Computed values

1. NbS2H (space group R3m): r2SCAN+D3(BJ) computed smallest direct gap 2.327 eV
2. InGa5As3Sb3 (space group P3m1): hybrid DFT (HSE06) (remark: doubtful: the gap is so narrow that the bands may be inverted) mean electron mass 0.03 m_e
3. TaMoSi3C5 (space group R3m): DFT (PBEsol) (remark: without LO-TO splitting) top optical phonon 820 cm-1
4. ScTi (space group P-6m2), 3 + 3 superlattice: DFT-LDA net moment 0.00 μB/atom
5. CdSiP2 chalcopyrite: DFT (PBEsol) (remark: without LO-TO splitting) top optical phonon 476 cm-1
6. In4Al2AsPSb4 (space group C2): B3LYP volume 31.5 Å³/atom
7. Nb2SnS6 (space group P-3m1): DFT (PBEsol) density of states within about 0.2 eV of the Fermi level 0.481 states/eV per atom
8. ScPt2Ga (space group P6_3/mmc): DFT (PBEsol) (remark: without LO-TO splitting) top optical phonon 222 cm-1